Simulation summary

When InGa2AlSb2As2 (space group Cm) is calculated with r²SCAN, the directional harmonic mean hole mass ⟨1/mh*⟩⁻¹ is 0.093 m_e and the excess enthalpy over a mechanical mixture of Cm InGa2AlSb4 and Cm InGa2AlAs4 is 14.64 meV per atom.
We ran PBEsol on Zn3CdSe2Te2 (space group Cmm2, No. 35) and found that its directional harmonic mean hole mass ⟨1/mh*⟩⁻¹ is 0.157 m_e.
When BiLiCl4 (space group C2/m, No. 12) is calculated with RPBE+D3 (remark: doubtful), the directional harmonic mean hole mass ⟨1/mh*⟩⁻¹ is 1.855 m_e.
We ran r²SCAN on Cd2Zn4S3Te2Se (space group Cm) and found that its directional harmonic mean hole mass ⟨1/mh*⟩⁻¹ is 0.302 m_e and its excess enthalpy over a mechanical mixture of Cm Cd2Zn4S3Te3 and Cm Cd2Zn4S3Se3 is 24.90 meV per atom.
When In3ScO6 (space group R3, No. 146) is calculated with PBEsol (remark: doubtful), the directional harmonic mean hole mass ⟨1/mh*⟩⁻¹ is 1.936 m_e.
We ran PBE on BiInCs2BrCl5 (space group I4mm, No. 107) and found that its directional harmonic mean hole mass ⟨1/mh*⟩⁻¹ is 0.187 m_e.
When LuInTa2O8 (space group P2) is calculated with optB88-vdW (remark: doubtful), the directional harmonic mean hole mass ⟨1/mh*⟩⁻¹ is 1.757 m_e.
We ran PBE+D3(BJ) on In2SeS (space group P-3m1) and found that its directional harmonic mean hole mass ⟨1/mh*⟩⁻¹ is 0.191 m_e, its Voigt–Reuss–Hill shear modulus is 15.73 GPa, its aggregate Young's modulus Y (VRH) is 40.14 GPa, its stiffness matrix element C11 is 69.04 GPa and its stiffness matrix element C12 is 23.27 GPa.
We ran LDA on Al2GaInO6 (space group Cm, No. 8) and found that its directional harmonic mean hole mass ⟨1/mh*⟩⁻¹ is 2.490 m_e and its excess enthalpy over a mechanical mixture of Cm GaAlO3 and Cm InAlO3 is -19.30 meV per atom.
We ran rVV10 on a two-dimensional structure of Bi3SbTe6 (space group Cm, No. 8) (3 layers) and found that its directional harmonic mean hole mass ⟨1/mh*⟩⁻¹ is 1.347 m_e.
When NbTaNaKO6 (space group Pmmm, No. 47) is calculated with PBEsol (remark: doubtful), the directional harmonic mean hole mass ⟨1/mh*⟩⁻¹ is 1.523 m_e.
When Ag3CuO2 (space group R-3m, No. 166) is calculated with r²SCAN, the directional harmonic mean hole mass ⟨1/mh*⟩⁻¹ is 0.507 m_e, the largest normal-mode wavenumber at the simulation cell's Brillouin-zone center is 650.9 cm-1 and the excess enthalpy over a mechanical mixture of Pn-3m Cu2O and Pn-3m Ag2O is -25.53 meV per atom.